MoS₃SeW, 2D sheet, uniaxial ΔL/L0 = +2% along the in-plane direction orthogonal to a shortest lattice vector by HSE (remark: doubtful) -> electron affinity (EA) 4.26 eV
FIn, 2D sheet by r²SCAN -> electron affinity (EA) 2.95 eV
InSe, sheet, +1.6% uniaxial strain along a shortest lattice vector by PBEsol+D3(BJ) -> electron affinity (EA) 4.25 eV
ScGeBiTe4, sheet, +1.5% biaxial strain in its plane by WC (remark: doubtful) -> electron affinity (EA) 5.00 eV
Cl₃V, 2D sheet, constrained to the TiCl₃ lattice by HSEsol -> electron affinity (EA) 5.52 eV
S₂W, 2D sheet, biaxial in-plane strain ε = -0.5% by r²SCAN -> electron affinity (EA) 3.89 eV
HfS₂, 2D sheet by r²SCAN -> electron affinity (EA) 5.03 eV
Cl₂Zn, 2D sheet, biaxial in-plane strain ε = +0.75% by LDA -> electron affinity (EA) 3.19 eV
GeS₃Sn, 2D sheet, biaxial in-plane strain ε = +2% by r²SCAN -> electron affinity (EA) 3.71 eV
Cl₃Ti, 2D sheet, uniaxial strain εxx = +2%, x ∥ shortest lattice vector by r²SCAN -> electron affinity (EA) 5.23 eV
MgCl2, sheet, +0.5% biaxial strain in its plane by HSE12s -> electron affinity (EA) 1.78 eV
GaIn₃Te₄, 2D sheet, uniaxially strained by +1.5% along a shortest lattice vector, transverse dimensions unchanged by GGA-PBEsol -> electron affinity (EA) 4.14 eV
AlB₃N₂P₂, 2D sheet by r²SCAN (remark: doubtful) -> electron affinity (EA) 3.49 eV
Cl₂NbSe₂, 2D sheet, uniaxial strain of +2% in the sheet plane, transverse to the shortest primitive vector, no Poisson relaxation by LDA -> electron affinity (EA) 4.39 eV
Pb₂SSe, 2D sheet, biaxial in-plane strain ε = +0.8% by r²SCAN (remark: doubtful) -> electron affinity (EA) 2.76 eV
S₃Sb₂, 2D sheet, uniaxial strain εxx = +1.6%, x ∥ shortest lattice vector by r²SCAN -> electron affinity (EA) 4.22 eV
Bi₂Ge₂Se₅, 2D sheet by mTASK -> electron affinity (EA) 4.11 eV
Mo₂S₂SeTe, 2D sheet, biaxial in-plane strain ε = +1.6% by GGA-PBEsol (remark: doubtful) -> electron affinity (EA) 4.42 eV
MoS₃TeW, 2D sheet by HSE06@PBE (remark: doubtful) -> electron affinity (EA) 4.20 eV
GeSb2Se4, sheet by r2SCAN+rVV10 (remark: doubtful) -> electron affinity (EA) 4.67 eV
B₃GaN₂P₂, 2D sheet, uniaxial strain of +2% in the sheet plane, transverse to the shortest primitive vector, no Poisson relaxation by HSEsol (remark: doubtful) -> electron affinity (EA) 3.27 eV
Pb₄Se₃Te, 2D sheet by HSE (remark: doubtful) -> electron affinity (EA) 2.97 eV
Bi₂BrClO₂, 2D sheet by LDA -> electron affinity (EA) 4.83 eV
GeSb₂Te₄, 2D sheet, uniaxially strained by +2% along a shortest lattice vector, transverse dimensions unchanged by GGA-PBEsol (remark: doubtful) -> electron affinity (EA) 4.90 eV